When Nb₅Se₄ (I4/m, #87) (+2.25% shear strain between [001] and [100]) is calculated with DFT-PBEsol, the density of states within about 0.2 eV of the Fermi level is 0.544 states/eV per atom, the energy relative to the unstrained cell is 2.287 meV/atom and the shear stress is 1.757 GPa.
We ran WC on CaFeCoC2 (I-4m2) and found that its density of states within about 0.2 eV of the Fermi level is 0.422 states/eV per atom.
We ran DFT-PBEsol on Co₄GaNi₃ (I4/mmm, #139) and found that its density of states within about 0.2 eV of the Fermi level is 1.175 states/eV per atom, its spin polarisation near the Fermi level is -65.56 % and its largest spin moment on one atom is 1.460 μB.
We ran vdW-DF-cx on C₅Hf₂Nb₂W (R3m, #160) (+1.6% biaxial strain in the (0001) plane) and found that its density of states within about 0.2 eV of the Fermi level is 0.277 states/eV per atom.
We ran DFT-PBEsol on AgAu₂CoIn₂ (R3m, #160) (on the lattice of PdAu2AgIn2) and found that its density of states within about 0.2 eV of the Fermi level is 0.798 states/eV per atom, its spin polarisation near the Fermi level is -53.36 % and its largest spin moment on one atom is 1.672 μB.
When MgNbCu2 (Fm-3m) is calculated with DFT-r2SCAN, the density of states within about 0.2 eV of the Fermi level is 0.511 states/eV per atom, the mean Fermi velocity is 4.504 10⁵ m/s, the shear modulus (Hill average) is 59.29 GPa, the Young's modulus (Hill average) is 154.8 GPa, the elastic constant C11 is 177.4 GPa and the elastic constant C12 is 110.3 GPa.
We ran AM05 on Ce₂CuMg₄Pt (Amm2, #38) (+3.38% shear strain between [100] and [010]) and found that its density of states within about 0.2 eV of the Fermi level is 2.814 states/eV per atom, its spin polarisation near the Fermi level is 72.20 % and its largest spin moment on one atom is 0.757 μB.
We ran DFT-r2SCAN on Y2MnPt4As3 (P-4m2) and found that its density of states within about 0.2 eV of the Fermi level is 0.485 states/eV per atom, its spin polarisation near the Fermi level is 12.83 % and its largest spin moment on one atom is 4.011 μB.
We ran DFT-PBEsol on Ti₂O (dititanium oxide) (P4₂/mnm, #136) and found that its density of states within about 0.2 eV of the Fermi level is 0.625 states/eV per atom.
When HgPb₂Se₃ (Immm, #71) is calculated with DFT-PBEsol, the density of states within about 0.2 eV of the Fermi level is 0.177 states/eV per atom.
We ran rev-vdW-DF2 on HfSTe (P3m1, #156) and found that its density of states within about 0.2 eV of the Fermi level is 0.252 states/eV per atom.
We ran DFT-PBEsol on Co₂MnRu₃ (Amm2, #38) and found that its density of states within about 0.2 eV of the Fermi level is 1.123 states/eV per atom.
We ran MS2 on MnSi (manganese monosilicide) (Pm-3m, #221) and found that its density of states within about 0.2 eV of the Fermi level is 0.983 states/eV per atom and its mean Fermi velocity is 3.888 10⁵ m/s.
When Ce₂Cl₂Ge (P-3m1, #164) is calculated with r²SCAN+D3(BJ), the density of states within about 0.2 eV of the Fermi level is 3.344 states/eV per atom, the spin polarisation near the Fermi level is 94.44 % and the largest spin moment on one atom is 0.806 μB.
We ran BEEF-vdW on Au3Cu2 (P-3m1) (+1.2% uniaxial strain along [11-20]) and found that its density of states within about 0.2 eV of the Fermi level is 0.326 states/eV per atom and its uniaxial stress, positive in tension is 0.033 GPa.
We ran DFT-PBEsol on Ag₄Co₃Cu (P2/m, #10) and found that its density of states within about 0.2 eV of the Fermi level is 0.917 states/eV per atom, its spin polarisation near the Fermi level is -64.20 % and its largest spin moment on one atom is 1.764 μB.